Within r2SCAN+rVV10, EuMg2Sb2 in P-3m1 is found to have an average QTAIM charge of Eu of 1.35 e, an average QTAIM charge of Mg of 1.55 e and an average QTAIM charge of Sb of -2.23 e.
HfFe2Si2 (hafnium iron silicide) in I4/mmm, no. 139 was studied in r²SCAN, where its average QTAIM charge of Hf equals 1.63 e, its average QTAIM charge of Fe equals 0.04 e and its average QTAIM charge of Si equals -0.86 e.
BaAcMnS4 (barium actinium manganese sulfide) in Cmcm, no. 63 was studied in r²SCAN, where its average QTAIM charge of Ba equals 1.49 e, its average QTAIM charge of Mn equals 1.33 e, its average QTAIM charge of Ac equals 2.12 e and its average QTAIM charge of S equals -1.23 e.
NiV2Se4 (nickel vanadium selenide) in C2/m, no. 12 was studied in r²SCAN, where its average QTAIM charge of Ni equals 0.68 e, its average QTAIM charge of V equals 1.35 e and its average QTAIM charge of Se equals -0.85 e.
intermetallic TiMnPt14 in P4/mmm, no. 123 was studied in r²SCAN, where its average QTAIM charge of Ti equals 1.71 e, its average QTAIM charge of Mn equals 1.13 e and its average QTAIM charge of Pt equals -0.20 e.
Within r²SCAN, intermetallic La3Sc2Mg3 in Immm, no. 71 is found to have an average QTAIM charge of La of 0.49 e, an average QTAIM charge of Sc of 0.16 e and an average QTAIM charge of Mg of -0.60 e.
Within r2SCAN+U, ZnCr2(SeO3)4 in Pc is found to have an average QTAIM charge of Zn of 1.41 e, an average QTAIM charge of Cr of 1.94 e, an average QTAIM charge of Se of 2.12 e and an average QTAIM charge of O of -1.15 e.
Within r²SCAN, Ni9InSi2 (nickel indium silicide) in P4/mmm, no. 123 is found to have an average QTAIM charge of Ni of -0.16 e, an average QTAIM charge of In of 0.55 e and an average QTAIM charge of Si of 0.45 e.
SrCaIr2N2 in P-4m2 was studied in r²SCAN, where its average QTAIM charge of Sr equals 1.47 e, its average QTAIM charge of Ca equals 1.48 e, its average QTAIM charge of Ir equals -0.15 e and its average QTAIM charge of N equals -1.32 e.
Y3InGe (yttrium indium germanide) in Fmm2, no. 42 was studied in r²SCAN, where its average QTAIM charge of Y equals 1.46 e, its average QTAIM charge of In equals -2.11 e and its average QTAIM charge of Ge equals -2.26 e.
Within r²SCAN, ScHfTi in Cmcm is found to have an average QTAIM charge of Sc of 1.00 e, an average QTAIM charge of Hf of -0.95 e and an average QTAIM charge of Ti of -0.04 e.
strontium metaphosphate in C2/c, no. 15 was studied in r²SCAN, where its average QTAIM charge of Sr equals 1.73 e, its average QTAIM charge of P equals 3.87 e and its average QTAIM charge of O equals -1.58 e.
Within r²SCAN, intermetallic Sc3Ti2Zn3 in Immm, no. 71 is found to have an average QTAIM charge of Sc of 1.40 e, an average QTAIM charge of Ti of 0.12 e and an average QTAIM charge of Zn of -1.48 e.
intermetallic Sr6Al2Bi in Immm, no. 71 was studied in r²SCAN, where its average QTAIM charge of Sr equals 1.11 e, its average QTAIM charge of Al equals -2.00 e and its average QTAIM charge of Bi equals -2.18 e.
CaThB8 (calcium thorium boride) in Cmmm, no. 65 was studied in r²SCAN, where its average QTAIM charge of Ca equals 1.40 e, its average QTAIM charge of Th equals 1.96 e and its average QTAIM charge of B equals -0.42 e.
Within r2SCAN+rVV10, K6MnTe4 (potassium manganese telluride) in P6_3mc, no. 186 is found to have an average QTAIM charge of K of 0.78 e, an average QTAIM charge of Mn of 0.91 e and an average QTAIM charge of Te of -1.40 e.